Simulation summary

| Formula | Symmetry | System | Method | Remark | Result |
|---|---|---|---|---|---|
| (110) Nb5Te4 surface | I4/m, No. 87 | - | RPBE | - | DFT (RPBE) adsorption energy for H* 0.07 eV |
| HfO2: monoclinic HfO2 with 1 Ti added, and 1 Hf and 1 O removed, structure aee370 | - | - | r2SCAN | - | ΔE vs. initial structure -0.14 eV |
| (001) CsNaP4Pd4 surface | P4/mmm, No. 123 | - | r2SCAN | - | work function 1.18 eV |
| Mg2Ni8NpY | R3m, No. 160 | - | the Hubbard-I limit (on PBEsol, with multiplets scaled as the lanthanides' are) | - | valence state of the f-block ion (Hubbard-I limit) 4; valence-band-to-f charge-transfer energy in the Hubbard-I approximation 0.0 eV |
| GaSb:Be (N_Be = 10^20.56 cm⁻³, T_growth = 700 °C, anion share = 0.6) | - | - | Our DFT code (r2SCAN) | in holes, at the solubility limit | log10 of the maximum achievable doping in cm⁻³ 20.46 |
| F7InPb | P21, No. 4 | - | r2SCAN+rVV10 | - | electron effective mass 0.48 m_0 |
| TlSn2Cl5 | I4/mcm | - | r2SCAN+rVV10 | - | formation energy per atom -1.24 eV per atom |
| (101) IrLaSi3 surface | I4mm, No. 107 | - | r2SCAN | - | specific surface energy 1.44 J/m2 |
| CH3NH2 bound to a Si homodimer on the (100) face of silicon at an applied strain of +1% | - | - | CCSD(T) embedded in MP2 | - | binding energy of the undissociated molecule 1.43 eV; activation energy for hydrogen transfer 0.764 eV; adsorption energy E_ads of the dissociated molecule (positive if exothermic) 2.61 eV; energy released on dissociation 1.18 eV |
| WS2–MoS2 alloy (25% MoS2) doped with P to 10^17.5 cm⁻³ and grown at 1025 °C at anion share 0.5 | - | - | VASP (PBEsol) | an upper limit | log10 of the compensating charge concentration in cm⁻³ 12 |
| Al3Ni4Si | R3, No. 146 | H interstitial (H_{i}) | r2SCAN | - | binding energy E_b of one inserted H atom -0.81 eV; ΔV on adding one H atom 3.1 Å³; change in total cell magnetisation on addition of one hydrogen atom 0.00 Bohr magnetons |
| F7ScZr | P21212, No. 18 | element: F, temperature: 800, vacancies: 0 | PET-MAD, by classical dynamics | an upper limit, from simulated cells that differ widely | log₁₀ D_tr of F in the defect-free crystal at 800 K (uMLIP-MD, value or upper bound) -5.79 cm²/s; universal-MLIP MD log₁₀(σ) for F ion conduction in the defect-free lattice at T = 800 K (value or upper bound) -0.85 S/cm |
| ScZrNi2Pb2 | I-42d | - | r2SCAN | - | crystallographic density D_x 9.26 g/cc; cohesive energy (E_coh) 4.58 eV per atom; electronic DOS g(E_F) 0.73 per eV per atom |
| Ca2H13Y3 | C2/m, No. 12 | - | r2SCAN | - | formation energy per atom -0.68 eV per atom |
| (001) CrB-type tantalum monoboride surface | - | - | PBE | - | specific surface energy 3.45 J/m2 |
| ZrBiH | P4/nmm | - | r2SCAN+rVV10 | - | crystallographic density D_x 9.47 g/cc; decomposition energy (negative if stable) 23 meV per atom; cohesive energy (E_coh) 4.12 eV per atom; electronic DOS g(E_F) 0.17 per eV per atom |
| Li2O2V | P-3m1, No. 164 | - | r2SCAN | - | crystallographic density D_x 3.73 g/cc; decomposition energy (negative if stable) 100 meV per atom; cohesive energy (E_coh) 4.77 eV per atom |
| LiNaO4Sc2 | R-3m, No. 166 | - | evGW0 | - | theoretical band gap 7.27 eV |
| H–Si–Si–Cl surface dimer under +1% strain | - | - | Quantum ESPRESSO (PBE, equivalent core) | - | Si(2p) core-electron binding energy shift at the left atom 0.14 eV |
| ScNiP | P63/mmc | - | r2SCAN | - | formation energy per atom -1.25 eV per atom |
| CTiV2 | I4/mmm, No. 139 | - | r2SCAN+rVV10 | - | crystallographic density D_x 5.69 g/cc; cohesive energy (E_coh) 6.12 eV per atom; electronic DOS g(E_F) 0.82 per eV per atom |
| Hf3KPd5 | P4/nmm, No. 129 | - | r2SCAN+rVV10 | - | crystallographic density D_x 10.13 g/cc; decomposition energy (negative if stable) 80 meV per atom; cohesive energy (E_coh) 5.43 eV per atom; electronic DOS g(E_F) 0.51 per eV per atom |
| InP/GaIn3As4 (cation first, ε = −1.2% in GaIn3As4) | - | - | VASP (PBE) | positive if it keeps its carrier in the second material | ΔE_v 0.372 eV; conduction-band offset ΔE_c 0.480 eV |
| Ga-doped Ge with a doping level of 10^20.1 cm⁻³ and a growth temperature of 800 °C | - | - | VASP (PBEsol) | - | log₁₀ of the hole density in cm⁻³ 20.10; E_A − E_V 0.00790 eV; supersaturation Δμ -0.608 eV |